Compound & Symmetry & Functional & Result \\
\hline
Ce1 Pd2 Sn4 Sr1 & Amm2, no. 38 & r2SCAN meta-GGA & Ce 5d electron count per atom (filled states) 2.0; centroid of the occupied Ce 5d PDOS (EF = 0) -2.18 eV; Ce 4f electron count per atom (filled states) 1.2; centroid of the occupied Ce 4f PDOS (EF = 0) -0.62 eV; Pd 4d electron count per atom (filled states) 9.4; centroid of the occupied Pd 4d PDOS (EF = 0) -3.52 eV \\
Bi1 Ni1 Zr3 & P21/m, no. 11 & r2SCAN meta-GGA & wavelength of the dip in R(λ) 420 nm; minimum reflectance of the dip 45 % \\
Ir3 Ti1 Zr2 & Immm, no. 71 & r2SCAN meta-GGA & shear elastic modulus 84.3 GPa; E 223 GPa; Poisson's ratio 0.32; volumetric mass density 13 g cm⁻³; K 209 GPa; universal anisotropy index A^U 0.41 \\
As2 Ba3 O5 Pa2 & I4/mmm, no. 139 & r2SCAN meta-GGA & mean net atomic charge of Ba from Bader analysis 1.42 e; mean net atomic charge of Pa from Bader analysis 2.72 e; mean net atomic charge of As from Bader analysis -1.61 e; mean net atomic charge of O from Bader analysis -1.30 e \\